compound	symmetry	system	theory	remark	result
hexagonal Ru (elemental ruthenium)	P63/mmc	interstitial Br (Br(i)) diffusion, highest TS for 2D diffusion in the (001) plane, Br coordination: 7 Ru	DFT (r2SCAN)	rough, from a coarse k-mesh	relaxation volume 26.6 Å3
bare Mo(110)	-	MoO2Cl2 adsorbed on a full inhibitor layer of chlorotrimethylsilane (bound by SiMe3Cl → SiC3H9* + Cl*; 2.0 per nm²), less one molecule per cell,, 1.54 nm² cell	rev-vdW-DF2//r²SCAN+rVV10	not checked against measurements	E_ads of the molecule (negative = bound) -4.89 eV
Sn(NMe2)4 adsorbed on bare W(110)	-	coverage 0.88 per nm², reacted: split into SnC4H12N2 (on W) and 2 × C2H6N (on W), 2 Sn-N bonds opened	r²SCAN+rVV10	this method missed its lab check; other products may be lower	E_ads for reactive adsorption from the gas phase (negative if exothermic) -6.61 eV
nickel (100) surface, bare before adsorption, with 8.3 × 10¹⁴ S atoms/cm² adsorbed	-	cell area 0.96 nm²	r²SCAN+rVV10	-	mean Bader charge before modification of surface Ni bonded to 2 S of the added atoms -0.01 e; mean net atomic charge (Bader) after modification, surface Ni with 2 added S neighbors 0.23 e; mean Ni–Ni back-bond length before modification, for back bonds that stay intact, surface Ni bonded to 2 of the added S 2.428 angstrom; mean bond distance from surface Ni carrying 2 added S to its back-bonded Ni neighbors, intact bonds, after modification 2.465 angstrom
gas-phase electron-impact dissociative ionization e + NbI2 → NbI⁺ + I + 2e	-	-	r²SCAN-D4//ωB97X-D3(BJ)	not checked against measurements; includes a large, rough spin-orbit shift	thermochemical reaction threshold ΔE(0 K) 10.57 eV
RuCl2(CO)3 + AlCl2 → RuCl(CO)3 + AlCl3 reaction with all species adsorbed on Al-terminated RuAl(100)	-	-	optB88-vdW//rev-vdW-DF2	this method puts whole depositions too far uphill	surface reaction energy ΔE, each adsorbate in its own cell -1.13 eV
fragmentation of the vapor-phase tetrahydrofuran adduct GeCl2·THF on electron capture into a neutral chlorine atom and [GeCl·THF]⁻ (a cluster of weakly bound fragments)	-	thf: tetrahydrofuran	B2GP-PLYP-D3(BJ)//ωB97X-D3(BJ)	not checked against measurements	thermochemical reaction threshold ΔE(0 K) 3.33 eV
H interstitial near Si3N4 on both polar faces of Al0.25Ga0.75N	-	1.7 Å into the amorphous Si3N4 from interface 1, the metal face, (0001), of Al0.25Ga0.75N against Si3N4, bonded to 1 N at charge +1, bonded to 1 Ga at charge -1	TASK	one site in one model; the defect moves or rebonds away from this site; the H stays a proton, with its electrons on the stack's own atoms; the same calculation in HSE06 missed its lab check	U_eff (q = 0) -1.10 eV